First-principles data

Compound; Space group; Method; Calculated band gap with spin-orbit coupling [eV]
GaMg4Sn3; Pmm2; DFT (r2SCAN); 0.00
Au2Ir3La6; C2/m; DFT (r2SCAN); 0.00
Cu3Te8V4; R3m; DFT (r2SCAN); 0.00
AsBa2Bi; Cmcm; hybrid DFT (HSE06); 0.25